{"compound": "vacancy-compensated Lu-doped ZrO2 in the antipolar Pbca structure, 18.8% Lu on cation sites, 4.69% V_O on O sites", "system": "σ = 0, single SQS configuration, Zr26Lu6O61", "method": "GGA-PBEsol", "remark": "not checked against measurements; a more distorted form of the stress-free antipolar phase is lower", "shortest edge length of the pseudo-cubic unit cell [Å]": 5.097, "median of the three pseudocubic lattice parameters [Å]": 5.112, "longest pseudocubic lattice parameter [Å]": 5.230}
{"compound": "SiO2(101) (α-cristobalite, 4.9 single silanols/nm²)", "system": "reaction O-SiH(NMe2)2* + NH2 → O-SiH(NMe2)(NMeCH2)* + NH3 (hydrogen abstraction by a radical; following O-H* + SiH(NMe2)3 → O-SiH(NMe2)2* + HNMe2; the grafted Si is bonded to one O of the surface), cell area 1.63 nm²", "method": "transition-state theory on HSE06-D3(BJ)//r2SCAN+rVV10", "remark": "not checked against measurements; depends by tenths of an eV on whether the radical is hydrogen-bonded; depends on whether the radical takes a hydrogen bond", "decadic logarithm of the unimolecular rate constant (s⁻¹) for reaction of the adsorbed complex at 300 °C": 11.2}
{"compound": "pristine molybdenum (110) substrate", "system": "C atom (bonded to O and 2 C, and to Mo of the surface) of intact adsorbed acetone, at a coverage of 0.89/nm²", "method": "r2SCAN ΔSCF on r2SCAN+rVV10 geometries", "C 1s core-electron binding energy (CEBE) from E_F on a scale anchored to one measured line [eV]": 285.11}
{"compound": "bare Ru(0001)", "system": "reaction Ru(EtCp)2 → C14H17Ru* + H* (by C-H scission; Ru(EtCp)2 = bis(ethylcyclopentadienyl)ruthenium) at a full inhibitor layer of iodoethane (bound by EtI → C2H4* + I* + ½ H2; 2.5 per nm²), less one molecule per cell,, 1.57 nm² cell", "method": "r2SCAN+rVV10", "C–H distance of the forming or breaking bond in the activated complex [Å]": 1.52, "H–Ru distance of the forming or breaking bond in the activated complex [Å]": 3.14, "C–Ru distance of the forming or breaking bond in the activated complex [Å]": 2.70}
{"compound": "beta-Ga2O3", "system": "nitrogen interstitial (N_i), total magnetic moment 1 μB for q = +2 and 2 μB for q = +1, metastable configuration at q = +2", "method": "HSE", "remark": "the host also self-traps holes; such barriers missed their lab check, and real ones can be far lower", "hole capture barrier E_b (classical, CCD, initial charge state q = +1) [eV]": 0.01, "Marcus barrier for hole capture in charge state +1 [eV]": 0.01}
{"compound": "β-Si3N4", "space_group": "P6_3/m, no. 176", "system": "arsenic at the silicon position (As_Si), defects of charge +1, no scattering by free electrons or holes, mean over crystal directions", "method": "PBEsol (partly with r2SCAN force constants) + T-matrix and Boltzmann transport", "remark": "the same calculation in r2SCAN missed its lab check on dopants that give free carriers; the defect's scattering is probably a little low; this method makes the pure crystal's conductivity far too high", "phonon thermal conductivity at room temperature and a defect density of 1 × 10¹⁷ cm⁻³ [W/mK]": 163, "lattice component of the thermal conductivity at room temperature with 1 × 10¹⁸ defects per cm³ [W/mK]": 161, "κ_L at room temperature with 1 × 10¹⁹ defects/cm³ [W/mK]": 147, "lattice contribution to the thermal conductivity at room temperature with 1 × 10²⁰ defects per cm³ [W/mK]": 94.7, "κ_lat(300 K) at a defect concentration of 1×10²¹ cm⁻³ [W/mK]": 38.7}
{"compound": "hydroxylated α-Al2O3(0001) surface with 15.3 bridging OH groups per nm²", "system": "band of the umbrella of CH3 bonded to C (2 modes per cell) at the reacting site after the step O-H* + Hf(MeCp)2Me(OMe) → O-Hf(MeCp)2(OMe)* + CH4, 1.4 nm² surface cell", "method": "r2SCAN+rVV10", "remark": "the product may have lower forms", "assigned motion's contribution to the vibrational band [%]": 73}
{"compound": "clean Si0.5Ge0.5(001)-2×1", "system": "band of the umbrella of SiH3 bonded to Si (one mode per cell) at the reacting site after the step SiH4(g) → SiH3* + H* (at the two atoms of one dimer (bare Si and bare Si)), 2.5 nm² surface cell", "method": "rev-vdW-DF2", "remark": "not checked against measurements; the product may have lower forms", "IR intensity per cell with the field normal to the surface [km/mol]": 110}
{"compound": "Si(111), with one Cl on each top Si atom", "system": "surface Cl atom (bonded to Si; level with the surface's top heavy atom; one of 9 alike)", "method": "HSE06 ΔSCF on r2SCAN+rVV10 geometries", "Cl 2p3/2 binding energy (referenced to the vacuum level, calibrated to one measured line) [eV]": 204.47}
{"compound": "one Ta atom on defect-free freestanding single-layer 1T-HfSe2", "system": "at the energy maximum along the penetration reaction coordinate", "method": "r2SCAN+rVV10", "distance from the sheet's mid-plane [Å]": 0.84, "Bader effective charge of Ta, positive for electron loss [e]": 1.08, "atomic moment of tantalum by Hirshfeld analysis [Bohr magnetons]": 0.05, "N↑ − N↓ [Bohr magnetons]": 1, "shortest Ta-Se distance [Å]": 2.39, "shortest Ta-Hf distance [Å]": 2.81}
{"compound": "In-Zn-O in the amorphous phase (In:Zn at. ratio 5:1)", "system": "In atom (bonded to 6 O; 3.03 Å from the defect) at interstitial H (charge -1; as H on metal; nearest metals In at 1.9 Å, In at 1.9 Å, In at 2.1 Å, In at 3.0 Å and In at 3.2 Å)", "method": "LAK on r2SCAN geometries", "remark": "such values missed their lab check, which had only other elements; a learned potential made the glass; usually not the lowest form at this charge; the sign means little, as η is near 1", "¹¹⁵In NQCC (C_Q) [MHz]": -183}
{"compound": "monatomic chlorine adsorbed on the Si-terminated (112) facet of tetragonal-phase MoSi2 after adsorption of 14.5 oxygen atoms per square nanometer", "system": "supercell area of 1.24 nm²", "method": "rev-vdW-DF2", "remark": "the surface itself rearranges; the layer rearranges into a higher form than its reference, and a lower one may exist; the layer has a lower arrangement that the search missed; may include a further rebuilding of the surface", "d_min(Cl–Si), adsorbate Cl to surface Si [Å]": 2.01}
{"compound": "Si-Si oxidation in SiH2(OH)-Si(SiH3)2GeH3 (SiGe model cluster) by H2O2(aq)", "system": "1 M etchant, +3 explicit H2O, multi-step oxidation", "method": "PBE0-D3(BJ)/SMD//B3LYP-D4", "remark": "this method missed its lab check; the change with temperature is unreliable", "per-bond log10 TST rate (rate in s⁻¹) for 1 M etchant at T = 80 °C": 0.4}
{"compound": "O vacancy with 2 added F atoms near the amorphous HfO2/amorphous InGaZn4O7 interface", "system": "distance from interface 1 into the amorphous HfO2: 1.0 Å", "method": "HSE", "remark": "one site in one model; the defect moves or rebonds away from this site; a lower structure may be missing; not checked against measurements", "reaction energy of passivation with F2 as the atomic reservoir, E_F at midgap of amorphous InGaZn4O7 (negative if exothermic) [eV]": -3.98, "passivation reaction energy using 2 HF as the source and giving off H2 (negative for exothermic), with E_F at mid-gap of amorphous InGaZn4O7 [eV]": 1.83}
{"compound": "dissociative ionization of gas-phase C2F3Br by electron impact to give CF2CBr⁺ + F + 2e⁻", "system": "parent molecule: bromotrifluoroethylene", "method": "ωB97M-V//ωB97X-D3(BJ)", "remark": "a ground state's spin is unsure", "thermochemical onset at 0 K [eV]": 14.21}
{"compound": "ClF3 adsorbed on hydroxylated m-ZrO2(-111), 4.5 bridging OH nm⁻²", "system": "coverage 0.75 per nm², reacted: split into FCl (on O) and 2 × F (on Zr), 2 Cl-F bonds opened", "method": "RPBE-D3//r2SCAN+rVV10", "remark": "not checked against measurements; other products may be lower", "reactive adsorption energy relative to the gas-phase molecule (negative = exothermic) [eV]": -2.35}
{"compound": "gaseous Al(CH3)2Cp", "method": "PBE0-D3(BJ)", "minimum Al–C distance between the central atom and the ligands [Å]": 1.972, "longest Al-C bond length from the central atom to a ligand [Å]": 2.341, "Knizia IAO charge on the central Al atom [e]": 1.17, "Bader charge of the central Al atom [e]": 2.33}
{"compound": "amorphous In-Ga-Zn oxide (In:Ga:Zn = 3:2:1)", "system": "O atom (neighbours Ga at 1.84 Å (which has 4 O), In at 2.15 Å (6 O), In at 2.22 Å (4 O); 5.13 Å from the defect) at an O vacancy (charge +1; the missing O was bonded to 1 In, 1 Ga and 1 Zn; nearest metals Zn at 2.1 Å, In at 2.4 Å, Ga at 2.4 Å, Ga at 2.6 Å and Zn at 3.2 Å)", "method": "HSE06 on r2SCAN geometries", "remark": "a learned potential made the glass; this form is never the stable one in HSE06", "s-orbital spin population in the atom's PAW sphere [electrons]": 0.005, "p-orbital spin population in the atom's PAW sphere [electrons]": 0.075}
{"compound": "the gas-phase protolysis InF3 + HI → InF2I + HF", "method": "r2SCAN-D4//ωB97X-D3(BJ)", "ΔH_rxn at 298 K [kJ/mol]": -91.6}
{"compound": "CuAl2", "space_group": "I4/mcm, no. 140", "system": "atomic site-swapping disorder, degree of long-range order η = -0.01, 1 for perfect order, 0 for a random alloy", "method": "r2SCAN on PBEsol geometries", "remark": "the lattice partly rebuilt itself on relaxing; a cell changed shape, which a film might not allow", "approx. Cu share of PDOS(E_F) [%]": 56, "approx. Al share of PDOS(E_F) [%]": 44}
{"compound": "HF(aq) + In(OH)2(OInF2(H2O))(H2O)(aq) → InF3(H2O)(aq) + In(OH)3(H2O)(aq)", "system": "1 M in pure H2O, no dissociation, no explicit solvent waters", "method": "LC-ωPBE-D3(BJ)/SMD//B3LYP-D4", "remark": "checked against only a few measurements; the continuum hydrates HF too weakly", "G(products) − G(reactants) at 25 °C [kJ/mol]": 8.3}
{"compound": "Rh", "space_group": "Fm-3m, no. 225", "system": "Hf impurity", "method": "PBEsol on r2SCAN geometries", "remark": "the same calculation in r2SCAN missed its lab check on differences between solutes", "equilibrium vacancy-mechanism diffusion activation energy Q, measured from its lowest-energy site [eV]": 4.01}
{"compound": "the gas-phase reaction Al(CH3CH(CH2)CH3)2(CH2CHCH2) → AlH(CH3CH(CH2)CH3)(CH2CHCH2) + CH3C(CH2)CH3", "method": "rev-vdW-DF2//PBE0-D3(BJ)", "remark": "the same calculation in ωB97M-V missed its lab check on main-group barriers; a bond opens before this saddle, over an unknown barrier", "single-step activation enthalpy at 298 K [kJ/mol]": 91.9}
{"compound": "model native oxide of Cu: Cu2O(100), bridging OH coverage 5.6 per nm²", "system": "reaction Ru(EtCp)(dmpd) → C14H19Ru* + H* (by C-H scission; Ru(EtCp)(dmpd) = (2,4-dimethylpentadienyl)(ethylcyclopentadienyl)ruthenium), surface cell area 1.43 nm²", "method": "r2SCAN+rVV10", "H–O separation at the saddle point for the bond that forms [Å]": 1.34, "C–Cu separation at the saddle point for the bond that forms [Å]": 1.94, "d_TS(C–H) of the bond cleaved in the reaction [Å]": 1.34, "lower bound on the magnitude of the imaginary vibrational frequency at the transition state [cm^-1]": 896}